[vdW-DF2] PhSH adsorbed on bare Co(0001), molecular adsorption, coverage 1.19 nm⁻² (remark: at best metastable, as a reacted form is lower in r2SCAN+rVV10): shortest S-Co bond length between adsorbate and surface = 2.45 Å
[rev-vdW-DF2] thiophene adsorbed on bare CoSi2(111), ending in a Si-Co-Si trilayer, molecular adsorption, coverage 0.91 nm⁻²: shortest S-Co bond length between adsorbate and surface = 2.25 Å